DFT results

| crystal | system | theory | remark | quadrupole coupling C_Q of ¹⁷O [MHz] |
|---|---|---|---|---|
| underdense amorphous InGaZnO4 of density 5.53 g/cm³ | O atom (bonded to 3 In; 3.25 Å from the defect) at interstitial H (charge -1; as a hydroxyl; nearest metals Ga at 2.4 Å, Zn at 2.5 Å, In at 3.1 Å, Ga at 3.4 Å and Zn at 3.6 Å) | LAK on r2SCAN geometries | such values missed their lab check; a learned potential made the glass; metals trap two of the electrons, and in HSE06 such forms are almost never as stable as charge +1; includes a lasting rearrangement of the glass; the sign means little, as η is near 1 | 3.05 |